First-principles data

PdAuIn2 in P4/mmm by r2SCAN+rVV10 -> density of states within about 0.2 eV of the Fermi level 0.257 states/eV per atom, mean Fermi velocity 10.93 10⁵ m/s
Cu2Ag in I4/mcm by DFT (LDA) -> density of states within about 0.2 eV of the Fermi level 0.288 states/eV per atom
InZn5Te in P4/mmm by DFT-HSE06 -> density of states within about 0.2 eV of the Fermi level 0.280 states/eV per atom
CuAgZn2 in Fm-3m by DFT-r2SCAN -> density of states within about 0.2 eV of the Fermi level 0.233 states/eV per atom, mean Fermi velocity 14.52 10⁵ m/s, Drude plasma energy (mean over directions) 9.733 eV, resistivity times mean free path, ρλ (mean over directions) 7.708 10⁻¹⁶ Ω m²
V2NbHfC4 in Cmmm by DFT-PBEsol -> density of states within about 0.2 eV of the Fermi level 0.509 states/eV per atom, shear modulus (Hill average) 206.1 GPa, Young's modulus (Hill average) 500.6 GPa, Poisson's ratio (Hill average) 0.214, longitudinal speed of sound in a polycrystal 8.164 km/s, transverse speed of sound in a polycrystal 4.923 km/s
Mo3Nb5 in P4/mmm, +2% biaxial strain in the (100) plane by HISS -> density of states within about 0.2 eV of the Fermi level 0.739 states/eV per atom, energy relative to the unstrained cell 17.47 meV/atom, mean in-plane stress, positive in tension 7.939 GPa
CuAu in P-6m2 by HSE03 -> density of states within about 0.2 eV of the Fermi level 0.241 states/eV per atom, mean Fermi velocity 13.37 10⁵ m/s
Sn3Pd2 in P-3m1 by DFT-HSE06 -> density of states within about 0.2 eV of the Fermi level 0.372 states/eV per atom
Rh4Nb3TaLa2 in C222 by SG4 -> density of states within about 0.2 eV of the Fermi level 0.646 states/eV per atom
AgNi2Ta in P4/mmm, on the lattice of VNi2Ag by DFT-PBEsol -> density of states within about 0.2 eV of the Fermi level 0.687 states/eV per atom
SrPbCu2As2 in P-3m1, on the lattice of SrBaCu2As2 by BEEF-vdW -> density of states within about 0.2 eV of the Fermi level 0.188 states/eV per atom
Ag3Te2 in P4mm by HSEsol+SOC -> density of states within about 0.2 eV of the Fermi level 0.295 states/eV per atom
Al5N2As2Sb in R3m by DFT-PBEsol (remark: doubtful) -> density of states within about 0.2 eV of the Fermi level 0.189 states/eV per atom
Tl4AsBi3 in P-43m by DFT-r2SCAN -> density of states within about 0.2 eV of the Fermi level 0.201 states/eV per atom
Pd8Te in I4/mmm, -1% uniaxial strain along [001] by vdW-DF2 -> density of states within about 0.2 eV of the Fermi level 1.020 states/eV per atom
Ta3Ge4Si2 in C222 by DFT-HSE06 -> density of states within about 0.2 eV of the Fermi level 0.285 states/eV per atom